At the r²SCAN+rVV10 level, the reaction Zr-O + H2O → Zr-OH + H-O of one molecule with one Zr-O bond in amorphous phase of ZrO₂ (at one 2.05 Å bond picked as typical, with the attacked Zr bonded to 7 O, and the leaving O to 3 Zr at angles of 98° and 140° to the bond, with the molecule beside it, before it reacts) (remark: a learned potential made the glass; other bonds change too) shows a net Bader charge of the zirconium atom under attack of 2.66 e, a net atomic charge of the leaving O from Bader analysis of -1.32 e, a Bader charge on the O atom of the molecule of -1.33 e and a Bader charge on the transferred H atom of 0.64 e.